DFT results

Crystal; System; Functional; Result
gaseous SnCl3(O2CH)⁺; doublet, rearranged, cation of: trichloro(formato)tin; ωB97X-D3(BJ); "Sn Hirshfeld charge 0.74 e; lowest Cl Hirshfeld atomic charge -0.02 e; highest Hirshfeld charge on any Cl atom 0.06 e; Hirshfeld atomic spin population of tin 0.01; lowest Hirshfeld spin population on a single Cl atom 0.00; maximum Hirshfeld spin population on a single Cl atom 0.28"
gaseous SnH2F2; name: difluorodihydridotin; ωB97X-D3(BJ); "Sn Hirshfeld charge 0.70 e; q_Hirshfeld per H atom -0.05 e; q_Hirshfeld per F atom -0.30 e"